HSE06 run on bixbyite In2O3, F–N complex (F_i–N_O), charge -1, spin 1/2, about C1 symmetry, nucleus: In with 5 O at 2.12 to 2.27 Å and 1 F at 2.22 Å, 2.57 Å from the atom with the most spin (remark: a lower, rearranged state exists) finished: quadrupole coupling eQVzz/h of ¹¹⁵In = -139 MHz, field-gradient asymmetry η = 0.65, net spin on the atom (in its Voronoi cell) = 0.014 electrons, net s spin on the atom (in its PAW sphere) = -0.006 electrons, net p spin on the atom (in its PAW sphere) = 0.003 electrons, net d spin on the atom (in its PAW sphere) = 0.011 electrons
HSE06 run on InGaZnO4 (space group P2/m, no. 10), vacancy–Hf complex (VIn–HfIn), Ga and Zn ordered in rows, charge -1, spin 1/2, on the In site with 6 O at a mean 2.19 Å and the In site with 6 O at a mean 2.19 Å, about C1 symmetry, nucleus: In with 6 O at 2.13 to 2.21 Å, 5.06 Å from the atom with the most spin (remark: the sign means little, as η is near 1) finished: quadrupole coupling eQVzz/h of ¹¹⁵In = 154 MHz, field-gradient asymmetry η = 0.94